Simulation summary

InGeTe3 (R-3), temperature: 600, bands: hse06, carriers: electrons, doping: 19
functional: AMSET without the carriers' screening of phonons (r2SCAN's bands fitted to HSE06's, with spin-orbit coupling)
Fröhlich scattering rate for electrons in the pristine material at 600 K: 75.7 per ps
Seebeck coefficient calculated with AMSET at 600 K and an electron concentration of 10¹⁹ cm⁻³: -363 uV/K

kesterite Cu2ZnSiTe4, temperature: 600, bands: hse06, carriers: electrons, doping: 19
functional: AMSET without the carriers' screening of phonons (r2SCAN's bands fitted to HSE06's, with spin-orbit coupling)
Fröhlich scattering rate for electrons in the pristine material at 600 K: 28.8 per ps
Seebeck coefficient calculated with AMSET at 600 K and an electron concentration of 10¹⁹ cm⁻³: -294 uV/K

Ga4GeSb2Te (I-42m), temperature: 600, carriers: electrons, doping: 19
functional: DFT-r2SCAN
Fröhlich scattering rate for electrons in the pristine material at 600 K: 13.0 per ps
deformation potential constant E1 for electrons: 5.4 eV
optical dielectric constant (AMSET input): 14.5

Ga4SnSb2Te (I-42m)
functional: AMSET without the carriers' screening of phonons (r2SCAN's bands fitted to HSE06's, with spin-orbit coupling)
Fröhlich scattering rate for electrons in the pristine material at 600 K: 7.9 per ps

BaIn2Sb4 (Pnma), temperature: 600, carriers: electrons, doping: 19
functional: DFT-r2SCAN
Fröhlich scattering rate for electrons in the pristine material at 600 K: 67.1 per ps
deformation potential constant E1 for electrons: 2.3 eV
optical dielectric constant (AMSET input): 19.7
DC dielectric constant specified in the AMSET settings: 34.3
effective polar optical phonon energy ħω_po: 14 meV

Bi2TeS2 (R-3m), temperature: 600, bands: hse06, carriers: electrons, doping: 19
functional: AMSET without the carriers' screening of phonons (r2SCAN's bands fitted to HSE06's, without spin-orbit coupling)
Fröhlich scattering rate for electrons in the pristine material at 600 K: 121.0 per ps
Seebeck coefficient calculated with AMSET at 600 K and an electron concentration of 10¹⁹ cm⁻³: -379 uV/K

Ga2GeTe (I-42d), temperature: 600, bands: hse06, carriers: electrons, doping: 19
functional: AMSET without the carriers' screening of phonons (r2SCAN's bands fitted to HSE06's, with spin-orbit coupling)
Fröhlich scattering rate for electrons in the pristine material at 600 K: 16.8 per ps
Seebeck coefficient calculated with AMSET at 600 K and an electron concentration of 10¹⁹ cm⁻³: -267 uV/K